DFT results

anatase (TiO2)_16 containing 1 substitutional S at O positions, stress-free, space group Pm, the ideal anatase cell's axes a ≤ b / DFT (LDA) (remark: not checked against measurements; functionals give different space groups; includes local shifts around the defects) / average polar displacement of Ti along a: 0.042 angstrom / average Ti polar off-centering along b: 0.000 angstrom / mean Ti polar displacement along the c axis: 0.001 angstrom
anatase TiO2 with 1 Gd for Ti and 1 interstitial H in 16 formula units, lowest arrangement found, stress-free, space group Pm, the ideal anatase cell's axes a ≤ b / DFT (PBEsol) (remark: not checked against measurements; functionals disagree on whether it's polar; includes local shifts around the defects) / average polar displacement of Ti along a: 0.000 angstrom / average Ti polar off-centering along b: 0.004 angstrom / mean Ti polar displacement along the c axis: 0.004 angstrom / polarization estimated from nominal ionic charges: 0.8 μC/cm²